Calculated properties

BaHBr (001)/AlInAs2 (100) [zincblende (110)] heterostructure by r2SCAN+rVV10 with HSE06 band edges => VBO (BaHBr relative to AlInAs2) -1.11 eV, CBO (BaHBr relative to AlInAs2) 1.57 eV